Relaxed structures from a DFT study of Mn at the coincidence interface of Ir(111) with TiN(001)

They can include metastable forms and reference structures, such as a clean host or a free molecule. Learned potentials proposed many of the starting structures, and made any amorphous part.

A periodic cell (Ir95MnN44Ti44, net moment 3 μB), relaxed in r2SCAN with the first 38 atoms held:
184
Lattice="-2.7187 9.4178 0 -10.8748 0 0 0.2571 1.3973 22.3014" pbc="T T T"
N -5.937 3.401 18.472
N -7.629 5.966 18.516
N -6.96 10.257 18.512
N -11.836 6.86 18.606
N -2.69 9.404 18.612
N -8.371 1.734 18.723
N -9.361 8.602 18.7
Ti -6.284 1.342 18.767
Ti -10.405 1.964 18.813
N -1.811 2.458 18.809
Ti -3.92 2.897 18.772
Ti -7.946 3.894 18.773
N -10.057 4.355 18.791
Ti -1.383 4.905 18.84
N -3.48 5.051 18.765
Ti -5.589 5.459 18.767
Ti -9.641 6.406 18.839
Ti -3.129 7.415 18.84
N -5.197 7.61 18.753
Ti -7.311 8.134 18.844
Ti -11.398 8.884 18.81
Ti -4.929 9.83 18.854
Ir -3.888 4.589 20.838
Ir -7.953 2.192 20.867
Ir -2.466 2.212 20.887
Ir -9.377 4.56 20.905
Ir -5.247 6.966 20.889
Ir -9.305 9.245 20.907
Ir -5.199 2.216 21.119
Ir -6.604 4.586 21.119
Ir -7.972 6.931 21.127
Ir -6.56 9.273 21.144
Ir -10.712 6.916 21.18
Ir -2.5 6.92 21.243
Ir -12.048 9.262 21.243
Ir -3.856 9.263 21.194
Ir -10.679 2.202 21.27
Ir -1.155 4.558 21.277
Ir -8.269 2.353 0.947
Ir -9.621 9.415 0.937
Ir -5.511 2.383 0.982
Ir -2.814 2.36 1.039
Ir -9.619 4.713 1.037
Ir -6.872 4.724 1
Ir -4.176 4.731 1.019
Ir -8.252 7.073 1.014
Ir -5.518 7.096 1.041
Ir -6.872 9.464 1.007
Ir -10.94 2.375 1.13
Ir -1.426 4.712 1.141
Ir -10.955 7.093 1.091
Ir -2.789 7.067 1.137
Ir -4.161 9.43 1.091
Ir -12.307 9.45 1.108
Ir -6.888 1.585 3.21
Ir -4.185 1.587 3.236
Ir -8.23 3.938 3.217
Ir -5.541 3.934 3.216
Ir -6.891 6.296 3.216
Ir -8.251 8.653 3.206
Ir -9.577 1.597 3.302
Ir -1.444 1.582 3.268
Ir -10.929 3.941 3.316
Ir -2.83 3.934 3.252
Ir -12.294 6.289 3.301
Ir -9.588 6.3 3.269
Ir -4.188 6.284 3.259
Ir -5.544 8.65 3.252
Ir -2.79 8.642 3.277
Ir -10.944 8.661 3.282
Ir -2.806 0.803 5.438
Ir -4.179 3.156 5.447
Ir -5.55 5.502 5.45
Ir -2.795 5.508 5.447
Ir -4.161 7.86 5.433
Ir -10.944 0.815 5.483
Ir -8.238 0.811 5.535
Ir -5.556 0.811 5.468
Ir -9.587 3.162 5.54
Ir -6.905 3.154 5.485
Ir -1.441 3.159 5.465
Ir -10.939 5.513 5.535
Ir -8.252 5.505 5.497
Ir -12.302 7.877 5.507
Ir -9.604 7.868 5.514
Ir -6.911 7.872 5.454
Ir -2.808 2.364 7.619
Ir -4.161 4.734 7.614
Ir -5.542 7.088 7.611
Ir -2.812 7.087 7.637
Ir -4.168 9.418 7.613
Ir -6.898 9.454 7.623
Mn -10.955 2.379 7.662
Ir -5.531 2.386 7.678
Ir -6.89 4.725 7.688
Ir -1.44 4.721 7.653
Ir -8.247 7.075 7.713
Ir -12.322 9.451 7.717
Ir -8.202 2.378 7.832
Ir -9.573 4.744 7.814
Ir -10.946 7.086 7.804
Ir -9.605 9.432 7.781
Ir -4.146 1.562 9.831
Ir -1.429 1.594 9.804
Ir -5.481 3.945 9.849
Ir -2.781 3.925 9.827
Ir -4.187 6.294 9.82
Ir -5.562 8.63 9.815
Ir -9.67 1.573 9.902
Ir -11.016 3.889 9.864
Ir -6.86 6.295 9.864
Ir -1.536 6.272 9.87
Ir -8.224 8.641 9.909
Ir -2.876 8.656 9.852
Ir -6.823 1.549 10.191
Ir -8.265 3.896 10.234
Ir -9.644 6.289 10.248
Ir -11.048 8.645 10.171
Ti -1.74 2.665 12.137
Ti -3.433 5.126 12.1
Ti -5.13 7.565 12.119
N -6.327 1.283 12.32
Ti -8.46 1.711 12.283
Ti -5.845 3.337 12.272
Ti -10.193 4.249 12.286
Ti -7.621 5.979 12.283
Ti -11.914 6.869 12.296
Ti -9.366 8.547 12.267
N -11.47 8.955 12.329
Ti -2.795 9.528 12.307
Ti -6.804 10.092 12.253
N -8.047 3.849 12.365
N -9.746 6.399 12.374
N -10.548 2.177 12.542
N -7.227 8.051 12.518
N -4.801 9.823 12.532
N -3.811 3.003 12.551
N -1.369 4.699 12.588
N -5.511 5.531 12.556
N -3.083 7.222 12.572
Ti -6.304 1.264 14.436
N -8.405 1.701 14.444
N -5.922 3.399 14.429
N -7.648 5.959 14.445
N -9.382 8.547 14.434
N -6.905 10.244 14.431
Ti -10.529 2.121 14.536
Ti -3.761 2.943 14.468
Ti -8.058 3.849 14.452
N -10.133 4.281 14.516
Ti -1.358 4.732 14.536
Ti -5.516 5.505 14.473
Ti -9.757 6.406 14.464
N -11.858 6.838 14.472
Ti -3.091 7.3 14.497
N -5.166 7.677 14.547
Ti -7.264 8.104 14.466
Ti -11.487 8.964 14.478
N -2.711 9.406 14.469
Ti -4.806 9.828 14.499
N -1.73 2.547 14.579
N -3.444 5.108 14.588
Ti -5.925 3.376 16.538
N -6.306 1.271 16.568
Ti -8.392 1.692 16.572
N -3.818 2.974 16.633
N -8.035 3.833 16.577
N -5.537 5.548 16.631
Ti -7.661 6.025 16.576
N -9.742 6.423 16.605
Ti -11.824 6.875 16.61
N -7.277 8.109 16.631
Ti -9.372 8.584 16.565
N -11.466 8.986 16.612
Ti -2.725 9.409 16.614
Ti -6.91 10.201 16.576
N -10.506 2.144 16.697
Ti -1.721 2.558 16.742
Ti -10.132 4.251 16.678
N -1.345 4.681 16.718
Ti -3.445 5.128 16.688
N -3.091 7.253 16.681
Ti -5.184 7.663 16.66
N -4.82 9.809 16.67

A periodic cell (Ir95MnN44Ti44, net moment 3 μB), relaxed in r2SCAN with the first 38 atoms held:
184
Lattice="-2.7187 9.4178 0 -10.8748 0 0 0.2571 1.3973 22.3014" pbc="T T T"
N -5.937 3.401 18.472
N -7.629 5.966 18.516
N -6.96 10.257 18.512
N -11.836 6.86 18.606
N -2.69 9.404 18.612
N -8.371 1.734 18.723
N -9.361 8.602 18.7
Ti -6.284 1.342 18.767
Ti -10.405 1.964 18.813
N -1.811 2.458 18.809
Ti -3.92 2.897 18.772
Ti -7.946 3.894 18.773
N -10.057 4.355 18.791
Ti -1.383 4.905 18.84
N -3.48 5.051 18.765
Ti -5.589 5.459 18.767
Ti -9.641 6.406 18.839
Ti -3.129 7.415 18.84
N -5.197 7.61 18.753
Ti -7.311 8.134 18.844
Ti -11.398 8.884 18.81
Ti -4.929 9.83 18.854
Ir -3.888 4.589 20.838
Ir -7.953 2.192 20.867
Ir -2.466 2.212 20.887
Ir -9.377 4.56 20.905
Ir -5.247 6.966 20.889
Ir -9.305 9.245 20.907
Ir -5.199 2.216 21.119
Ir -6.604 4.586 21.119
Ir -7.972 6.931 21.127
Ir -6.56 9.273 21.144
Ir -10.712 6.916 21.18
Ir -2.5 6.92 21.243
Ir -12.048 9.262 21.243
Ir -3.856 9.263 21.194
Ir -10.679 2.202 21.27
Ir -1.155 4.558 21.277
Ir -9.617 9.411 0.934
Ir -8.269 2.351 0.958
Ir -5.505 2.379 0.987
Ir -2.811 2.359 1.039
Ir -9.616 4.711 1.039
Ir -6.867 4.725 0.994
Ir -4.175 4.732 1.019
Ir -8.249 7.069 1.015
Ir -5.515 7.096 1.041
Ir -6.869 9.461 1.005
Ir -10.94 2.375 1.126
Ir -1.425 4.708 1.143
Ir -10.954 7.091 1.092
Ir -2.785 7.061 1.134
Ir -12.306 9.445 1.107
Ir -4.158 9.427 1.097
Ir -6.882 1.58 3.206
Ir -4.187 1.585 3.23
Ir -8.229 3.935 3.222
Ir -5.536 3.93 3.215
Ir -6.888 6.293 3.217
Ir -8.246 8.651 3.207
Ir -9.565 1.594 3.29
Ir -1.442 1.575 3.27
Ir -10.927 3.94 3.316
Ir -2.818 3.923 3.264
Ir -12.293 6.292 3.302
Ir -9.585 6.298 3.267
Ir -4.183 6.273 3.251
Ir -5.538 8.644 3.254
Ir -2.789 8.645 3.285
Ir -10.941 8.657 3.281
Ir -2.81 0.793 5.438
Ir -5.547 5.505 5.447
Ir -2.796 5.504 5.447
Ir -4.16 7.859 5.444
Ir -8.229 0.801 5.529
Ir -5.548 0.806 5.466
Ir -0.075 0.797 5.489
Ir -6.897 3.144 5.481
Ir -1.436 3.144 5.466
Ir -9.578 3.155 5.526
Ir -4.18 3.151 5.454
Ir -10.937 5.517 5.532
Ir -8.246 5.502 5.495
Ir -12.304 7.877 5.511
Ir -9.599 7.865 5.515
Ir -6.904 7.869 5.462
Ir -2.799 2.354 7.622
Ir -4.167 4.735 7.612
Ir -5.529 7.087 7.608
Ir -2.803 7.074 7.637
Mn -4.164 9.414 7.621
Ir -6.898 9.451 7.622
Ir -10.957 2.376 7.659
Ir -5.528 2.376 7.681
Ir -6.89 4.707 7.691
Ir -1.441 4.713 7.656
Ir -8.246 7.059 7.716
Ir -12.308 9.436 7.715
Ir -8.21 2.378 7.826
Ir -9.567 4.734 7.813
Ir -10.947 7.091 7.807
Ir -9.598 9.427 7.779
Ir -1.438 1.538 9.824
Ir -4.133 1.552 9.832
Ir -5.477 3.939 9.848
Ir -2.79 3.929 9.833
Ir -4.185 6.293 9.818
Ir -5.536 8.629 9.79
Ir -2.884 8.65 9.842
Ir -9.661 1.535 9.907
Ir -11.024 3.897 9.874
Ir -6.855 6.283 9.864
Ir -1.527 6.255 9.87
Ir -8.22 8.623 9.915
Ir -6.818 1.538 10.18
Ir -8.256 3.887 10.246
Ir -9.644 6.272 10.237
Ir -11.044 8.633 10.177
Ti -1.744 2.682 12.1
Ti -3.435 5.128 12.102
Ti -5.124 7.568 12.13
N -6.333 1.29 12.316
Ti -8.466 1.725 12.274
Ti -5.849 3.34 12.272
Ti -10.195 4.252 12.289
Ti -7.624 5.985 12.286
Ti -11.918 6.871 12.299
Ti -9.372 8.553 12.272
N -11.47 8.952 12.331
Ti -2.79 9.545 12.306
Ti -6.801 10.104 12.269
N -8.047 3.85 12.368
N -9.742 6.401 12.37
N -7.226 8.065 12.497
N -4.8 9.828 12.526
N -10.564 2.198 12.556
N -3.808 3.007 12.553
N -1.377 4.706 12.598
N -5.51 5.534 12.555
N -3.082 7.23 12.565
Ti -6.307 1.268 14.436
N -8.408 1.705 14.447
N -5.922 3.402 14.429
N -7.648 5.965 14.441
N -9.382 8.55 14.431
N -6.906 10.25 14.429
Ti -10.533 2.125 14.538
Ti -3.758 2.945 14.469
Ti -8.059 3.853 14.453
N -10.134 4.287 14.522
Ti -1.358 4.739 14.539
Ti -5.518 5.507 14.472
Ti -9.757 6.413 14.466
N -11.858 6.842 14.472
Ti -3.093 7.303 14.498
N -5.167 7.68 14.54
Ti -7.262 8.104 14.463
Ti -11.49 8.968 14.476
N -2.711 9.412 14.465
Ti -4.803 9.834 14.5
N -1.733 2.552 14.59
N -3.446 5.113 14.59
Ti -5.926 3.376 16.538
N -6.307 1.273 16.568
Ti -8.391 1.694 16.576
N -3.818 2.977 16.635
N -8.036 3.835 16.577
N -5.538 5.55 16.631
Ti -7.661 6.028 16.573
N -9.743 6.425 16.606
Ti -11.825 6.878 16.61
N -7.278 8.112 16.627
Ti -9.371 8.588 16.562
N -11.466 8.988 16.611
Ti -2.728 9.409 16.614
Ti -6.911 10.2 16.573
N -10.507 2.147 16.699
Ti -1.723 2.562 16.745
Ti -10.133 4.253 16.682
N -1.346 4.682 16.721
Ti -3.446 5.132 16.69
N -3.092 7.256 16.679
Ti -5.185 7.666 16.656
N -4.821 9.81 16.67

A periodic cell (Ir95MnN44Ti44, net moment 3.4 μB), relaxed in r2SCAN with the first 38 atoms held:
184
Lattice="-2.7187 9.4178 0 -10.8748 0 0 0.2571 1.3973 22.3014" pbc="T T T"
N -5.937 3.401 18.472
N -7.629 5.966 18.516
N -6.96 10.257 18.512
N -11.836 6.86 18.606
N -2.69 9.404 18.612
N -8.371 1.734 18.723
N -9.361 8.602 18.7
Ti -6.284 1.342 18.767
Ti -10.405 1.964 18.813
N -1.811 2.458 18.809
Ti -3.92 2.897 18.772
Ti -7.946 3.894 18.773
N -10.057 4.355 18.791
Ti -1.383 4.905 18.84
N -3.48 5.051 18.765
Ti -5.589 5.459 18.767
Ti -9.641 6.406 18.839
Ti -3.129 7.415 18.84
N -5.197 7.61 18.753
Ti -7.311 8.134 18.844
Ti -11.398 8.884 18.81
Ti -4.929 9.83 18.854
Ir -3.888 4.589 20.838
Ir -7.953 2.192 20.867
Ir -2.466 2.212 20.887
Ir -9.377 4.56 20.905
Ir -5.247 6.966 20.889
Ir -9.305 9.245 20.907
Ir -5.199 2.216 21.119
Ir -6.604 4.586 21.119
Ir -7.972 6.931 21.127
Ir -6.56 9.273 21.144
Ir -10.712 6.916 21.18
Ir -2.5 6.92 21.243
Ir -12.048 9.262 21.243
Ir -3.856 9.263 21.194
Ir -10.679 2.202 21.27
Ir -1.155 4.558 21.277
Ir -8.266 2.353 0.947
Ir -9.616 9.413 0.934
Ir -5.51 2.383 0.982
Ir -2.814 2.36 1.039
Ir -9.615 4.712 1.041
Ir -6.867 4.725 0.993
Ir -4.178 4.729 1.009
Ir -8.249 7.071 1.012
Ir -5.519 7.095 1.046
Ir -6.871 9.465 1.007
Ir -10.938 2.375 1.122
Ir -1.427 4.709 1.139
Ir -10.952 7.092 1.087
Ir -2.784 7.058 1.135
Ir -4.161 9.428 1.092
Ir -12.306 9.451 1.11
Ir -6.883 1.582 3.21
Ir -4.186 1.585 3.235
Ir -8.23 3.934 3.222
Ir -5.537 3.935 3.216
Ir -6.889 6.293 3.214
Ir -8.247 8.651 3.207
Ir -9.569 1.586 3.287
Ir -1.443 1.581 3.264
Ir -10.925 3.944 3.31
Ir -2.819 3.928 3.261
Ir -12.298 6.295 3.29
Ir -9.586 6.298 3.265
Ir -4.185 6.283 3.257
Ir -5.541 8.648 3.252
Ir -2.79 8.647 3.277
Ir -10.937 8.652 3.277
Ir -2.807 0.798 5.432
Ir -4.185 3.154 5.449
Ir -2.793 5.506 5.441
Ir -4.161 7.849 5.433
Ir -10.94 0.807 5.469
Ir -8.226 0.8 5.523
Ir -5.553 0.806 5.47
Ir -9.579 3.159 5.513
Ir -6.907 3.156 5.493
Ir -1.43 3.161 5.462
Ir -10.94 5.516 5.521
Ir -8.256 5.497 5.497
Ir -5.553 5.507 5.452
Ir -12.297 7.874 5.501
Ir -9.599 7.851 5.522
Ir -6.912 7.867 5.457
Ir -2.798 2.359 7.619
Ir -4.161 4.729 7.614
Ir -1.447 4.726 7.645
Ir -5.54 7.095 7.612
Ir -2.799 7.072 7.633
Ir -4.166 9.416 7.609
Ir -6.89 9.465 7.623
Ir -10.947 2.38 7.654
Ir -5.534 2.384 7.687
Ir -6.891 4.713 7.7
Ir -8.265 7.064 7.734
Ir -12.315 9.449 7.707
Ir -8.215 2.385 7.82
Mn -9.571 4.735 7.838
Ir -10.945 7.084 7.796
Ir -9.594 9.42 7.778
Ir -4.13 1.569 9.834
Ir -1.426 1.575 9.829
Ir -2.782 3.934 9.832
Ir -4.174 6.289 9.819
Ir -5.551 8.633 9.812
Ir -2.866 8.646 9.847
Ir -9.643 1.573 9.902
Ir -11.012 3.908 9.892
Ir -5.468 3.946 9.853
Ir -12.383 6.259 9.862
Ir -6.852 6.29 9.856
Ir -8.209 8.644 9.912
Ir -6.813 1.546 10.184
Ir -9.622 6.326 10.246
Ir -11.044 8.652 10.179
Ir -8.203 3.887 10.25
Ti -1.735 2.679 12.114
Ti -3.437 5.126 12.105
Ti -5.129 7.567 12.119
N -6.331 1.287 12.321
Ti -8.467 1.721 12.279
Ti -5.847 3.34 12.281
Ti -10.18 4.263 12.276
Ti -7.624 5.978 12.297
Ti -11.917 6.871 12.296
Ti -9.364 8.553 12.268
N -11.47 8.955 12.332
Ti -2.794 9.547 12.268
Ti -6.803 10.097 12.255
N -8.056 3.855 12.379
N -9.746 6.389 12.379
N -7.231 8.056 12.514
N -4.8 9.823 12.536
N -10.559 2.194 12.565
N -3.81 3.006 12.554
N -1.376 4.706 12.597
N -5.512 5.532 12.556
N -3.081 7.223 12.57
Ti -6.307 1.265 14.439
N -8.407 1.704 14.45
N -5.921 3.401 14.431
N -7.648 5.963 14.448
N -9.383 8.549 14.433
N -6.904 10.247 14.431
Ti -10.528 2.124 14.538
Ti -3.758 2.943 14.469
Ti -8.061 3.851 14.458
N -10.135 4.286 14.529
Ti -1.355 4.737 14.537
Ti -5.517 5.507 14.475
Ti -9.759 6.413 14.469
N -11.858 6.841 14.473
Ti -3.091 7.304 14.495
N -5.166 7.678 14.546
Ti -7.26 8.106 14.467
Ti -11.492 8.969 14.478
N -2.71 9.411 14.466
Ti -4.801 9.832 14.497
N -1.732 2.55 14.588
N -3.445 5.111 14.591
Ti -5.923 3.376 16.539
N -6.306 1.271 16.569
Ti -8.391 1.693 16.577
N -3.818 2.976 16.634
N -8.036 3.835 16.58
N -5.537 5.549 16.631
Ti -7.662 6.027 16.576
N -9.743 6.424 16.608
Ti -11.826 6.879 16.611
N -7.278 8.111 16.63
Ti -9.371 8.587 16.566
N -11.467 8.988 16.611
Ti -2.726 9.406 16.621
Ti -6.912 10.201 16.577
N -10.507 2.146 16.7
Ti -1.722 2.56 16.746
Ti -10.134 4.254 16.686
N -1.345 4.682 16.721
Ti -3.445 5.131 16.689
N -3.091 7.255 16.68
Ti -5.183 7.665 16.659
N -4.82 9.81 16.67

A periodic cell (Ir95MnN44Ti44, net moment 3.7 μB), relaxed in r2SCAN with the first 38 atoms held:
184
Lattice="-2.7187 9.4178 0 -10.8748 0 0 0.2571 1.3973 22.3014" pbc="T T T"
N -5.937 3.401 18.472
N -7.629 5.966 18.516
N -6.96 10.257 18.512
N -11.836 6.86 18.606
N -2.69 9.404 18.612
N -8.371 1.734 18.723
N -9.361 8.602 18.7
Ti -6.284 1.342 18.767
Ti -10.405 1.964 18.813
N -1.811 2.458 18.809
Ti -3.92 2.897 18.772
Ti -7.946 3.894 18.773
N -10.057 4.355 18.791
Ti -1.383 4.905 18.84
N -3.48 5.051 18.765
Ti -5.589 5.459 18.767
Ti -9.641 6.406 18.839
Ti -3.129 7.415 18.84
N -5.197 7.61 18.753
Ti -7.311 8.134 18.844
Ti -11.398 8.884 18.81
Ti -4.929 9.83 18.854
Ir -3.888 4.589 20.838
Ir -7.953 2.192 20.867
Ir -2.466 2.212 20.887
Ir -9.377 4.56 20.905
Ir -5.247 6.966 20.889
Ir -9.305 9.245 20.907
Ir -5.199 2.216 21.119
Ir -6.604 4.586 21.119
Ir -7.972 6.931 21.127
Ir -6.56 9.273 21.144
Ir -10.712 6.916 21.18
Ir -2.5 6.92 21.243
Ir -12.048 9.262 21.243
Ir -3.856 9.263 21.194
Ir -10.679 2.202 21.27
Ir -1.155 4.558 21.277
Ir -8.269 2.355 0.948
Ir -9.619 9.416 0.934
Ir -5.51 2.384 0.981
Ir -2.814 2.363 1.04
Ir -9.618 4.713 1.038
Ir -6.868 4.727 0.993
Ir -4.179 4.732 1.008
Ir -8.252 7.073 1.012
Ir -5.517 7.098 1.041
Ir -6.87 9.465 1.005
Ir -10.94 2.376 1.125
Ir -1.429 4.712 1.14
Ir -10.955 7.094 1.089
Ir -2.789 7.063 1.133
Ir -12.308 9.449 1.108
Ir -4.161 9.43 1.095
Ir -6.884 1.586 3.204
Ir -4.188 1.588 3.235
Ir -8.231 3.937 3.216
Ir -5.537 3.937 3.213
Ir -6.891 6.295 3.212
Ir -8.25 8.656 3.201
Ir -9.573 1.598 3.296
Ir -1.448 1.584 3.264
Ir -10.93 3.946 3.307
Ir -2.824 3.931 3.26
Ir -12.295 6.294 3.295
Ir -9.588 6.303 3.265
Ir -4.187 6.284 3.257
Ir -5.546 8.649 3.252
Ir -2.789 8.649 3.281
Ir -10.94 8.661 3.275
Ir -2.811 0.804 5.432
Ir -4.186 3.157 5.449
Ir -2.798 5.509 5.443
Ir -6.911 7.873 5.443
Ir -4.166 7.86 5.429
Ir -8.229 0.804 5.524
Ir -5.555 0.811 5.466
Ir -0.073 0.809 5.47
Ir -9.58 3.158 5.508
Ir -6.902 3.153 5.483
Ir -1.439 3.164 5.459
Ir -10.941 5.523 5.524
Ir -8.251 5.508 5.492
Ir -5.554 5.51 5.452
Ir -12.307 7.881 5.489
Ir -9.602 7.868 5.508
Ir -2.804 2.369 7.622
Ir -4.168 4.735 7.615
Ir -5.546 7.102 7.61
Ir -2.809 7.083 7.627
Ir -4.17 9.421 7.617
Ir -6.899 9.46 7.618
Ir -10.956 2.383 7.651
Ir -5.538 2.386 7.684
Ir -6.901 4.726 7.696
Ir -1.441 4.734 7.66
Ir -8.259 7.068 7.718
Ir -12.318 9.443 7.715
Ir -8.216 2.375 7.822
Ir -9.577 4.729 7.785
Ir -10.957 7.096 7.787
Ir -9.602 9.427 7.773
Ir -4.144 1.568 9.836
Ir -1.438 1.583 9.836
Ir -2.787 3.932 9.838
Ir -4.187 6.297 9.826
Ir -5.569 8.637 9.811
Ir -9.657 1.571 9.912
Ir -11.016 3.912 9.873
Ir -5.49 3.955 9.851
Ir -6.848 6.288 9.874
Ir -1.544 6.267 9.868
Ir -2.871 8.638 9.851
Ir -8.242 8.655 9.907
Mn -9.655 6.307 10.135
Ir -6.825 1.549 10.186
Ir -11.038 8.648 10.187
Ir -8.256 3.934 10.252
Ti -1.741 2.668 12.14
Ti -3.431 5.131 12.106
Ti -5.126 7.57 12.12
Ti -6.803 10.091 12.249
N -6.329 1.288 12.319
Ti -8.467 1.722 12.28
Ti -5.837 3.331 12.273
Ti -10.192 4.252 12.314
Ti -7.613 5.97 12.298
Ti -11.902 6.858 12.294
Ti -9.362 8.527 12.28
N -11.465 8.949 12.329
Ti -2.794 9.54 12.266
N -8.042 3.843 12.368
N -9.734 6.386 12.376
N -7.215 8.059 12.527
N -4.799 9.816 12.54
N -10.559 2.189 12.561
N -3.81 3.002 12.558
N -1.381 4.698 12.606
N -5.503 5.532 12.559
N -3.083 7.222 12.572
Ti -6.305 1.258 14.434
N -8.406 1.7 14.448
N -5.92 3.399 14.432
N -7.644 5.961 14.447
N -9.381 8.544 14.437
N -6.904 10.244 14.434
Ti -10.523 2.118 14.54
Ti -3.761 2.946 14.473
Ti -8.052 3.849 14.45
N -10.133 4.282 14.525
Ti -1.357 4.733 14.542
Ti -5.516 5.51 14.477
Ti -9.759 6.416 14.481
N -11.855 6.839 14.474
Ti -3.083 7.3 14.495
Ti -7.264 8.095 14.467
Ti -11.491 8.966 14.471
N -2.707 9.407 14.468
Ti -4.804 9.83 14.5
N -1.732 2.548 14.588
N -3.443 5.109 14.595
N -5.164 7.675 14.553
Ti -5.923 3.376 16.54
N -6.306 1.271 16.568
Ti -8.39 1.692 16.578
N -3.818 2.974 16.635
N -8.034 3.833 16.577
N -5.534 5.547 16.633
Ti -7.667 6.021 16.576
N -9.742 6.421 16.628
Ti -11.817 6.876 16.612
N -7.276 8.11 16.634
Ti -9.37 8.578 16.564
N -11.466 8.986 16.609
Ti -2.726 9.403 16.622
Ti -6.914 10.2 16.578
N -10.506 2.143 16.699
Ti -1.72 2.554 16.745
Ti -10.13 4.261 16.68
N -1.344 4.681 16.723
Ti -3.445 5.134 16.692
N -3.091 7.254 16.682
Ti -5.183 7.666 16.661
N -4.819 9.808 16.671
